Computed values

| formula | space group | system | method | remark | result |
|---|---|---|---|---|---|
| Mg14CrGa | P-6m2 | neutral Mg vacancy (next to 12 Mg), 32-atom cell, from the pure elements | PBEsol | - | E_f 0.8 eV |
| Al3 Co1 Ni3 | Imm2, no. 44 | (110) slab, d_slab = 10.5 Å | PBEsol | - | total magnetic moment per atom 0.2 μB per atom |
| NiAg8In5 | Amm2 | Zn substituting for In (site 2 of 5), 20% Zn | r²SCAN | doubtful: the k-mesh, or the interpolation on it, may be too coarse | a 4.631 Å; lattice constant b 3.046 Å; c-axis lattice parameter 35.76 Å |
| F1 Mo1 O4 Sc1 | C2/m, no. 12 | (001) slab, d_slab = 14.8 Å | r²SCAN | - | theoretical direct gap E_g,dir 4.219 eV |